Simulation summary

Q: What does HSE06 give for a Hf dopant on an Al site adjacent to a Cl dopant on an O site in alpha-Al2O3 in R-3c, rhombohedral (charge +1, spin 1/2, about C1 symmetry, nucleus: Al with 6 O at 1.81 to 1.99 Å, 3.19 Å from the atom with the most spin) (remark: the isotropic part lacks core polarization)?
A: The principal ²⁷Al hyperfine value (smallest in size) is 13.7 MHz, the principal ²⁷Al hyperfine value (middle in size) is 14.8 MHz and the principal ²⁷Al hyperfine value (largest in size) is 16.5 MHz.

Task: estimate the HSE06 result for a H interstitial adjacent to a Zn dopant on an Al site in wurtzite AlN in P63mc, hexagonal (charge -1, spin 1/2, about Cs symmetry, nucleus: Al with 4 N at 1.87 to 1.90 Å, 4.0 Å from the atom with the most spin) (remark: this charge is never the stable one; the isotropic part lacks core polarization).
Answer: principal ²⁷Al hyperfine value (smallest in size) 25.2 MHz, principal ²⁷Al hyperfine value (middle in size) 25.3 MHz and principal ²⁷Al hyperfine value (largest in size) 32.5 MHz